DFT results

HSEsol run on LuGeBi (Cmcm, no. 63) finished: theoretical band gap = 0.00 eV
LDA run on SrMg2As2 (I4/mmm) finished: effective mass of electrons = 0.26 m₀
HSE06 run on LaYGeMoO8 (I-4, no. 82) finished: V/N = 12.7 A^3/atom
HSE06 run on GaAl5PAs5 (P3m1, no. 156), (0001) biaxial strain, ε = -1.2% finished: theoretical minimum direct energy gap = 2.320 eV
LDA run on BaSrCu3O5 (Amm2) finished: electronic DOS in a window of about ±0.2 eV centered on the Fermi energy = 0.323 states/eV per atom
PBEsol run on ZrNbCO (P4/mmm) finished: intrinsic resistivity at 300 K = 24.1 μΩ·cm
r2SCAN run on Zr2CSb (P63/mmc, no. 194) finished: electronic DOS in a window of about ±0.2 eV centered on the Fermi energy = 0.499 states/eV per atom
optPBE-vdW run on SrIrCoSi2 (I-4m2, no. 119) finished: electronic DOS in a window of about ±0.2 eV centered on the Fermi energy = 0.360 states/eV per atom